Calculated properties

Compound & Case & Method & Remark & Result \\
\hline
interstitial H near the interface of Hf0.5Zr0.5O2/SiO2 on Si(001) & 0.7 Å into the amorphous SiO2 from interface 2, the first interface of SiO2 with Hf0.5Zr0.5O2, bonded to 1 O at charge +1, bonded to 1 Hf at charge -1 & HISS & one site in one model; its depth differs with its charge; the same calculation in HSE06 missed its lab check & transition level above valence band of Si (+1/-1) 0.73 eV \\
O vacancy with added Cl near the interface of orthorhombic Hf0.5Zr0.5O2(100) on amorphous Al2O3 & 0.0 angstroms inside the Al2O3 (amorphous) from interface 1 & HSE06 & one site in one model; this method missed its lab check & isotropic O-17 hyperfine coupling of the atom with the most spin (charge state +2) -50.9 MHz \\
MgZnO2(Pmc21):Nb_Zn 6.25%, 1.3×10²¹ cm⁻³ & atomically ordered alloy, neutral dopants on a regular lattice, r2SCAN cell of the dopant-free crystal, SOC off & r2SCAN & the same calculation in HSE06 missed its lab check & Fermi level above the valence band edge 3.733 eV; rise of the absorption edge 1.084 eV; optical effective mass of the electrons 0.523 m_e; unscreened plasma energy 1.87 eV \\
clean gold (111) surface & ordered monolayer of the carboxylic acid C12H22O2 (R-COOH → RCOO* + ½ H2, R = undec-10-enyl), 2-molecule cell, 3.92 molecules/nm² & optB88-vdW on rev-vdW-DF2 geometries & this kind of calculation missed its lab check; such changes were mostly too negative; noisy by about 0.05 eV; without the herringbone reconstruction & change in work function on coating -0.56 eV \\